compound & symmetry & system & method & remark & electron affinity [eV] & measured \\
\hline
SnGe₂C₃ & Imm2, no. 44 & (010) slab, 20.0 Å thick hydrogen-passivated film & DFT (r2SCAN) & - & 2.54 & - \\
MnCl₃ (manganic chloride) & P3₂12, no. 153 & 2D slab, layer count 2 & DFT (LDA) & not the ground state & 6.53 & - \\
In₂Al₃P₅ & Imm2, no. 44 & (100) slab, 8.0 Å thick & DFT (r2SCAN) & - & 3.96 & - \\
Bi₂Te₃ (dibismuth tritelluride) & R3̄m, no. 166 & 2D slab, 1L nanosheet & DFT (r2SCAN) & - & 4.20 & Bi2Te3 (R-3m): electron affinity = 5.2 eV \\
HfSeS & P3m1, no. 156 & 2D slab, layer count 3 & PBE+D3(BJ) & doubtful & 5.03 & - \\
Pt₅S₂Se₈ & C2/m, no. 12 & 2D slab, layer count 2 & DFT (r2SCAN) & - & 4.69 & - \\
Sn₃GeSe₈ & P3̄m1, no. 164 & 2D slab, 1L nanosheet & DFT (LDA) & - & 5.59 & - \\
AlAs (aluminium arsenide) & - & slab cut parallel to the (110) plane, t ≈ 10 Å, outermost As atoms replaced with P & BLYP+D3(BJ) & - & 4.00 & - \\
CdPdO2 & Pmna & (110) surface, 5.3 Å film & HSEsol & - & 4.12 & - \\
Sr₂MgB₂O₆ & C2/m, no. 12 & (100) slab, 3.9 Å thick & PBE0@PBE & - & 0.94 & - \\
KBiS₂ (potassium bismuth disulfide) & R3̄m, no. 166 & (112̄0) slab, 4.2 Å thick & DFT-PBE & - & 2.18 & - \\
HfZrO₄ (hafnium zirconate) & Pc, no. 7 & (010) slab, 5.3 Å thick & DFT-PBE & - & 3.27 & - \\
Sc₄Se₂Te₃S & - & 2D slab & DFT-PBEsol & doubtful & 5.06 & - \\
HfZr₃Se₈ & P3̄m1, no. 164 & 2D slab, layer count 2 & PBE+D3(BJ) & - & 5.20 & - \\
AgTlTe & Pnma, no. 62 & (010) slab, 9.9 Å thick & DFT (r2SCAN) & - & 3.37 & - \\
In₃PAsSb & Imm2, no. 44 & (010) slab, 8.7 Å thick & PBEsol+D3(BJ) & - & 3.91 & - \\